CaSnF$_{6}$ (P$\bar{3}$1c, trigonal), (11$\bar{2}$0) facet, against: CdTe
functional: band alignment (HSE06, as a correction to r2SCAN+rVV10)
remark: about 0.8 eV more on a face of like energy
VBO for holes coming from CdTe (HSE06, most stable face): 6.07 eV

Zn$_{2}$SiO$_{4}$ phase II, (110) facet
functional: band alignment (HSE06, as a correction to r2SCAN+rVV10)
remark: about 1.3 eV less on a face of like energy
VBO for holes coming from CdTe (HSE06, most stable face): 3.30 eV